Computed values

r2SCAN+rVV10 run on β-Si3N4(0001) slab capped with 6.0 NH2/nm² and 6.0 NH/nm², etch step (*N)2SnF2 + HF(g) + H2O(g) → (*N)SnF3···*NH + H2O(g) (HF adding across the Sn-N back bond, with H2O as the proton's relay; once the site has reacted with 1 HF; Sn in place of the reacting Si atom; the site also has a dative bond to *NH2), 1.50 nm² surface cell (remark: not checked against measurements; a proton is already shared or passed in the adsorbed state) finished: energy change on co-adsorbing the two unreacted molecules (negative means bound) = -1.54 eV
RPBE//r2SCAN+rVV10 run on amorphous SiO2 with 1.4 free OH per nm², etch step (*O)3Si(OH) + HF(g) + NH3(g) → (*O)3SiF + H2O(g) + NH3(g) (HF replacing OH, with NH3 as the proton's relay), at the Si that starts bonded to O at 1.62, O at 1.64, O at 1.64 and O at 1.66 Å, whose 1.62 Å bond breaks, 1.45 nm² cell (remark: not checked against measurements; one patch of a glass that a learned potential made; one site of one small amorphous model; the surface is metastable, as it has a lower form) finished: energy change on co-adsorbing the two unreacted molecules (negative means bound) = -1.15 eV